Calculated properties

Crystal; Symmetry; Functional; Largest equal-time local moment ⟨m_z²⟩^(1/2) from dynamical mean-field theory (DMFT) [Bohr magnetons]; Largest long-time local moment (z component, paramagnetic DMFT) [Bohr magnetons]
V2LuO6; P-1; r2SCAN+DMFT at 600 K, paramagnetic; 1.58; 0.97